First-principles data

| Formula | Symmetry | System | Method | Remark | Result |
|---|---|---|---|---|---|
| (0001) surface of β-Si3N4 bearing 6.0 NH2 and 6.0 NH per square nanometer | - | band of the wag of NH2 bonded to Hf and Si (the lower in wavenumber of 2 such; one mode per cell) at the reacting site before the step N-HfCl2(NH2)* + NH3 → N-HfCl(NH2)2* + HCl (earlier: HfCl4 binds at N-H and loses Cl as HCl, then NH3 replaces the grafted group's Cl with NH2, releasing HCl), 1.5 nm² cell | r2SCAN+rVV10 | - | fraction of the band's vibrational character from the assigned motion 78 % |
| C | Fd-3m | Be on C's site next to interstitial H, charge -1, atom: C with 1 H at 1.12 Å, 3 C at 1.52 to 1.53 Å and 1 Be at 1.87 Å, 1.1 Å from the defect | HSE06 ΔSCF on r2SCAN geometries | such values missed their lab check; one k-point can split like atoms by about 0.3 eV; it made C-H's shift too negative | ΔEB(C 1s) relative to the perfect crystal -1.37 eV |
| h-BN-like bulk GaN (layers kept flat) with 18.8% of the cations replaced by Mg and 6.25% of the N atoms removed for charge compensation | - | stress-free, one quasi-random Ga39Mg9N45 cell | PBEsol | not checked against measurements; a structure has almost no gap, so the k-mesh may be too coarse | total energy relative to the wurtzite structure 302.7 meV per formula unit |
| β-CSi | - | H interstitial complexed with B at the C position, 3C polytype, charge +1, spin 1/2, about C2v symmetry, nucleus: Si with 4 C at 1.88 to 1.90 Å, 4.78 Å from the atom with the most spin, mean of 2 alike | HSE06 | probably depends on the cell's size; the isotropic part lacks core polarization | eigenvalue of A(²⁹Si) closest to zero -0.13 MHz; ²⁹Si hyperfine parameter A2 (principal values ordered by magnitude) 7.01 MHz; silicon-29 hyperfine interaction along the principal axis of strongest coupling 7.40 MHz |
| HF attack on a Ge(OH)3-OSiH3 cluster representing oxidized SiGe with Ge–O bond rupture in aqueous medium | - | 2 further explicit waters, etchant at 1 mol/L, associative path | r2SCAN-D4/SMD//B3LYP-D4 | this method missed its lab check | Gibbs free energy barrier at 25 °C (largest rise from the reactants or any preceding minimum) 24.8 kJ/mol; log10 of the reaction rate per bond in 1/s from the Eyring equation at 25 °C with 1 M etchant 8.4 |
| gas-phase insertion TaH3Cp2 + SiHCl → TaH2(SiH2Cl)Cp2 | - | - | PW6B95-D3(BJ)//ωB97X-D3(BJ) | the same calculation in ωB97M-V missed its lab check on activation energies | activation enthalpy at 298 K relative to the separated reactants on the singlet surface -101.2 kJ/mol |
| Ni3Si | Pm-3m, no. 221 | Ar bound to the Ni vacancy, Ar next to 11 Ni and 1 Si, one Si atom moved from its own site to a site of Ni | r2SCAN | - | Ar LVM energy (lowest of 3 modes, fixed host) 24 meV; ħω_2 of Ar in the frozen host (ω1 ≤ ω2 ≤ ω3) 25 meV; highest of the three localised-mode energies of argon (frozen host) 31 meV |
| reaction Ru(Me-amd)2(CO)2* → Ru(CH3NC(CH3)NCH2)(Me-amd)(CO)2* + H* on Ru(10-15) precovered with 5.9 CH3 per nm² | - | 1.69 nm² cell, Me-amd: N,N'-dimethylacetamidinate | rev-vdW-DF2 | this method missed its lab check on clean surfaces' barriers; the layer rearranges into a higher form than its reference, and a lower one may exist; the search may have missed a lower arrangement of the layer | reaction barrier measured from the adsorbed reactant 1.10 eV; apparent activation energy relative to the gas-phase reactant -0.92 eV; coverage-induced shift of the transition-state energy from its clean-surface value, both relative to the gas phase 4.02 eV |
| GaN(10-10), clean surface | - | band of the symmetric Mo-N stretch of N bonded to three Ga and Mo (mixed with the Ga-N stretch of N bonded to three Ga and Mo; one mode per cell) at the reacting site after the step MoO2Cl2 → MoO2Cl* + Cl*, 1.0 nm² cell | PBEsol | not checked against measurements; the product may have lower forms | out-of-plane IR intensity per cell 24 km/mol |
| bilayer of a-HfO2 on top of a-InGaZnO4 | - | In atom (bonded to 4 O at 2.16 to 2.34 Å and 1 Ga at 2.77 Å; 1.9 Å from the defect's centre; 6.3 Å into the amorphous InGaZnO4 from the other interface) at an O vacancy (charge 0; 6.3 Å into the amorphous InGaZnO4 from the interface) in a stack | HSE06 ΔSCF | atoms' shifts narrowly missed their lab check; one small model of the interface; includes a wider rearrangement of the stack | In 3d BE shift (reference: mean peak position inside the amorphous InGaZnO4, defect absent) 0.01 eV |
| elementary step cyclo[CCH2CH2CHCHCH2CHCH]* + O* -> cyclo[CCH2CH2CHCCH2CHCH]* + OH* on the Rh(100) surface | - | - | rev-vdW-DF2 | - | C-H separation at the saddle point for the dissociating bond 1.40 angstrom; hydrogen-oxygen distance in the activated complex (bond being formed) 1.33 angstrom; transition-state imaginary-mode wavenumber with immobile slab atoms, sign dropped 1574 cm-1; Q_ads^TS (Bader, net) -1.01 e; ZPE correction to the forward barrier -0.13 eV |
| MgO | - | Na at the Mg position complexed with Na at the Mg position, charge 0, spin 1, about D2h symmetry, nucleus: Mg with 6 O at 2.03 to 2.12 Å, 2.05 Å from the atom with the most spin, mean of 4 alike | PBEsol on HSE06 geometries | HSE06, which gave the structure, may spread the hole too far; not a gapped ground state in this method; the isotropic part lacks core polarization | isotropic part of the ²⁵Mg hyperfine tensor 1.26 MHz; ²⁵Mg axial hyperfine parameter b (A∥ = a + 2b) -0.12 MHz |
| O4SiZr | I41/amd, no. 141 | vacancy on the O sublattice complexed with Al at the Si position, charge +2, spin 1/2, about C1 symmetry, nucleus: Si with 4 O at 1.61 to 1.68 Å, 3.31 Å from the atom with the most spin | DD-PBE0 on HSE06 geometries | the isotropic part lacks core polarization | isotropic part of the ²⁹Si hyperfine tensor 1.17 MHz; ²⁹Si dipolar hyperfine coupling T (A∥ = a_iso + 2T) -0.41 MHz |
| hydroxylated α-Al2O3(0001) slab bearing 15.3 bridging OH per square nanometer of surface | - | band of the O-H stretch of hydrogen-bonded OH bonded to two Al (the higher in wavenumber of 2 such; one mode per cell) at the reacting site before the step O-SiMe3* + AlMe3 → O-AlMe2* + SiMe4 (earlier: SiMe3(NMe2) binds at O-H and loses NMe2 as HNMe2), 1.4 nm² cell | rev-vdW-DF2 | - | average length of the stretching bonds 0.967 angstrom |
| InAlP2(P-4m2):Te_P 1.56%, 3.4×10²⁰ cm⁻³ | - | ordered alloy, periodic array of neutral dopants, at the undoped r2SCAN lattice, no spin-orbit coupling | r2SCAN | the same calculation in HSE06 missed its lab check; the sampled k-points may miss some valleys | m*_opt (undoped host + jellium, same electron concentration) 0.427 m₀; intraband plasma frequency of the pure host at equal electron doping with a homogeneous neutralizing background 1.05 eV |
| bare Ta(110) surface | - | surface Ta atom (bonded to H and 10 Ta; level with the adsorbate-free surface's top heavy atom) beside reacted Ru(EtCp)2 (split into C14H17Ru (on Ta) and H (on Ta)), coverage 0.81 per nm² | r2SCAN ΔSCF on r2SCAN+rVV10 geometries | its lab check passed, but had no case like this; other products may be lower | Ta 4f7/2 BE (vs. EF, one-point calibration to experiment) 22.00 eV; Ta 4f7/2 relative binding energy (substrate line set to zero) 0.44 eV; Ta 4f7/2 BE shift from the substrate line (initial-state part only) 0.53 eV; ΔBE_final(Ta 4f7/2) vs. substrate peak -0.09 eV |
| monoclinic (P21/c) Hf0.25Zr0.75O2 with Mg on 6.25% of the cation sites and compensating vacancies on 3.12% of the O sites | - | stress-free, one quasi-random Zr23Hf7Mg2O62 cell | r2SCAN | not checked against measurements | tr(ε∞)/3 4.63 |
| substrate-free (010) film of beta-Ga2O3 (C2/m) made up of 12 cationic layers | - | indexed on a 12.2 × 3.0 × 5.8 Å cell, bare | LDA on r2SCAN+rVV10 geometries | not checked against measurements | surface energy σ (mean of both faces) 1.62 J/m2; E_rel (ref. bulk β, C2/m) 290.6 meV per cation; absolute difference in E_vac between the top and bottom surfaces 0.00 eV |
| Si | - | substitutional Se atom complexed with a substitutional Bi atom, charge 0, spin 1/2, about C3v symmetry, nucleus: Bi with 3 Si at 2.62 to 2.63 Å and 1 Se at 3.16 Å, part of the defect, 3.86 Å from the atom with the most spin | PBEsol on HSE06 geometries | probably depends on the cell's size; rough, as it's sensitive to the k-mesh; the isotropic part lacks core polarization | ²⁰⁹Bi isotropic hyperfine coupling constant A_iso 259 MHz; anisotropic ²⁰⁹Bi hyperfine constant b (A∥ = a + 2b) 0.80 MHz |
| amorphous In-Zn oxide (In:Zn = 2:1) | - | O atom (bonded to 4 In at 2.16 to 2.39 Å), defect-free, quenched sample 5 | LAK on r2SCAN geometries | such values missed their lab check; a learned potential made the glass | NQCC C_Q for ¹⁷O 3.91 MHz |
| NiSi | Pnma, no. 62 | suspended 2.04 nm diameter [010]-oriented nanowire, 92 atoms per repeat, as Ni46Si46, 300 K, current along the wire | r2SCAN | not checked against measurements | conductance in the ballistic limit (Fermi energy shifted by -0.2 eV) 19.2 G₀; conductance in the ballistic limit (Fermi energy shifted by -0.1 eV) 18.6 G₀; conductance in the ballistic limit (Fermi energy shifted by +0.1 eV) 17.9 G₀; conductance in the ballistic limit (Fermi energy shifted by +0.2 eV) 17.9 G₀ |
| baddeleyite-type HfO2 | - | N at the O position complexed with La at the Hf position, charge -1, spin 1/2, on the O site with 4 Hf at a mean 2.20 Å, about C1 symmetry, nucleus: Hf with 6 O at 2.04 to 2.32 Å and 1 N at 2.17 Å, 2.17 Å from the atom with the most spin | r2SCAN on HSE06 geometries | this charge is never the stable one; the isotropic part lacks core polarization | Hf-177 isotropic HFCC -22.4 MHz; axial part (A∥ − A_iso)/2 of the ¹⁷⁷Hf hyperfine tensor -0.92 MHz |
| O3 adsorbate on a clean GaSb(110) substrate | - | coverage 0.63 per nm², intact | r2SCAN+rVV10 | this method missed its lab check; at best metastable, as a reacted form is lower in r2SCAN+rVV10; a bond of the surface opens | adsorption energy (negative if bound) -2.59 eV |
| transition state of the gas-phase insertion Si(CH3)3(N(CH3)2) + GeH2 → CH3GeH2Si(CH3)2N(CH3)CH3 | - | singlet path | ωB97X-D3(BJ) | - | unsigned imaginary frequency νi 297 cm-1; Σq_Hirshfeld (atoms of reactant 1) 0.10 e |
| fourth transition state in the aqueous oxidation of the In-N bond of In(OH)2(H2O)-NH2 (a cluster model of InN) by Br2 | - | 3 further explicit waters, etchant at 1 mol/L, multistep oxidation; at this point: In-N breaks | B3LYP-D4/C-PCM | - | imag. freq. (abs. value) 104 cm-1 |
| CH3 adsorbed on (110)-oriented, Al/Ni-terminated NiAl after prior adsorption of 5.3 Al(CH3) per nm² | - | 0.94 nm² cell | r2SCAN+rVV10//rev-vdW-DF2 | the same calculation in rev-vdW-DF2 missed its lab check on clean surfaces | adsorption energy E_ads (negative = bound) -1.32 eV; change in adsorbate binding energy from the clean surface (positive = weakened, negative = strengthened) 0.37 eV |
| amorphous InZnO_x (In/Zn = 1/3) | - | O atom (of a hydroxyl; neighbours Zn at 2.00 Å (which has 4 O), Zn at 2.08 Å (4 O), Zn at 2.10 Å (4 O); H at 0.972 Å; 0.97 Å from the defect) at interstitial H (charge -1; as a hydroxyl; nearest metals In at 2.5 Å, Zn at 2.5 Å, Zn at 2.6 Å, Zn at 2.6 Å and Zn at 2.7 Å) | r2SCAN | not checked against measurements; a learned potential made the glass; it may ionize in a larger cell; metals trap two of the electrons, and in HSE06 such forms are almost never as stable as charge +1; includes a lasting rearrangement of the glass; without the cell's charged background, about 0.2 eV higher per unit of positive charge; with the core hole its sign may differ | O 1s binding energy shift in the initial-state approximation, relative to the O mean in the pristine film 1.12 eV; initial-state O 1s core-level binding energy shift relative to the same atom in the defect-free structure 0.88 eV |
| m-phase HfO2 (P21/c) containing magnesium at 3.12% and molybdenum at 3.12% of all cations | - | stress-free, one quasi-random Hf30MgMoO64 cell | r2SCAN+rVV10 | not checked against measurements | B_VRH 183 GPa; isotropic aggregate shear modulus, (GV + GR)/2 100 GPa |
| SiF3* → SiF2* + F* step on ZrSi2(021) with Si termination and axes c < a < b | - | - | rev-vdW-DF2 | this method missed its lab check; the barrier may be too low, as DFT didn't follow the whole path | reaction barrier measured from the adsorbed reactant 1.04 eV |
| h-BN-like GaN with 33.3% Gd substitution on the cation sublattice, layers constrained to be planar | - | clamped to the wurtzite phase's (0001) plane at -2% biaxial strain, one quasi-random Ga32Gd16N48 cell | r2SCAN+rVV10 | not checked against measurements | relative energy (wurtzite film = 0) 407.5 meV per formula unit |
| dissociation of adsorbed H2 into 2 H adatoms on Mo(321) with (CH3)3CN preadsorbed at 3.0 nm⁻² | - | 1.67 nm² cell | optB88-vdW//rev-vdW-DF2 | not checked against measurements; the layer rearranges into a higher form than its reference, and a lower one may exist; an adsorbed state may be short-lived; it may split as it lands; the layer has a lower arrangement that the search missed; the search may have missed a lower arrangement of the layer | ΔE_rxn (species adsorbed separately) -1.52 eV |
| WS2 in the monolayer limit | - | one impact of a neutral 5 eV H atom, incident along the normal, on a line that passes 0.49 Å from S at the top and 1.42 Å from W 1.6 Å below the top, slab at 0 K, depths below the host's highest atom, negative above it | r2SCAN molecular dynamics | one trajectory, not a mean | projectile kinetic energy at 11.3 fs 4.64 eV; projectile kinetic energy at 13.4 fs 4.85 eV; projectile kinetic energy at 17.6 fs 4.73 eV; projectile kinetic energy at 21.8 fs 4.76 eV; projectile kinetic energy at 28 fs 4.73 eV; projectile kinetic energy at 32.2 fs 4.72 eV |